Computed values

1. Si dangling bond (backed by two Si and one O) with B in place of the Si near the interface of SiO2 on Si0.75Ge0.25(001) strained to Si, in the Si0.75Ge0.25, 0.8 Å away from interface 2: DFT-r2SCAN (remark: one site in one model; shallow levels aren't counted) stable charge from the valence band maximum to the conduction band minimum of Si0.75Ge0.25 0.00 e